Compound & Case & Theory & Remark & Lower limit of log10 of the uptake-rate ratio Cu(111)/HfO₂ at 150 °C & Lower limit of log10 of the uptake-rate ratio Cu(111)/HfO₂ at 250 °C & Upper bound on log10 of the uptake-rate ratio, Cu(111) to HfO₂, at 150 °C & Upper bound on log10 of the uptake-rate ratio, Cu(111) to HfO₂, at 250 °C \\
\hline
bare Cu(111) versus amorphous HfO2 with 6.7 OH per nm² & initial uptake of dichlorobis(cyclopentadienyl)hafnium after the inhibitor (dimethylamino)trimethylsilane (100 Pa; a full layer wherever it stays), precursor at 10 Pa & transition-state theory on rev-vdW-DF2//r²SCAN+rVV10 (no better than guessing on published processes) & this method missed its lab check on sticking probabilities; first steps on ideal surfaces, not a film's selectivity; one patch of a glass that a learned potential made; the limits are for a further step that takes 1 s or no time; this approach missed its lab check on selectivity; uptake on Cu(111) may be too high; uptake on HfO2 is rough & 13.2 & 8.7 & 20.2 & 15.8 \\